First-principles data

Mn-doped Σ9 (114)[1-10] symmetric tilt grain boundary in bcc Mo (preferred segregation site, areal solute density 1/0.84 nm⁻²) was studied in r2SCAN meta-GGA, where its r<sub>min</sub>(Mn–Mo) measured from the solute equals 2.47 Å, its Bader charge of solute Mn equals -0.17 e, its Hirshfeld spin moment of the Mn solute equals 2.44 μB and its Voronoi volume of the Mn solute equals 14.2 Å3.